compound  symmetry  functional  remark  ΔE_f [eV atom⁻¹]
CuPd6AuSn4  P-3m1  hybrid DFT (HSE06)  doubtful: it includes the strain energy of another functional's geometry  -0.57
AgIn4Bi  No. 6  MACE-MPA-0 (machine-learned potential)  -  0.03
MgLaCu2Ga2  No. 164  hybrid DFT (HSE06)  doubtful: it includes the strain energy of another functional's geometry  -0.42
IrF4  No. 43  SevenNet-l3i5 (machine-learned potential)  -  -1.40
VMoIr10  Imm2  DFT-PBEsol  -  -0.24
TiAu3Zn2  No. 123  PET-OMat-S (machine-learned potential)  -  -0.31
AgCdInS3  No. 8  PET-OMat-S (machine-learned potential)  -  -0.50
Ti2TaZn  P4/mmm  AM05  doubtful: it includes the strain energy of another functional's geometry  -0.06
Mg3Y2Co2  No. 65  hybrid DFT (HSE06)  doubtful: it includes the strain energy of another functional's geometry  0.06
SrRhZn  No. 62  DFT (r2SCAN)  -  -0.36
Mg4La3Sc  No. 123  hybrid DFT (HSE06)  -  -0.12
Pd8AuSn2  Immm  DFT (r2SCAN)  -  -0.37
InNbO3  No. 148  r2SCAN+rVV10  -  -2.31
ZrVS4  Pc  DFT-PBEsol  -  -1.13
WMoGe2Si2  No. 38  hybrid DFT (HSE06)  doubtful: it includes the strain energy of another functional's geometry  -0.24
VRh2  No. 62  DFT-PBEsol  -  -0.37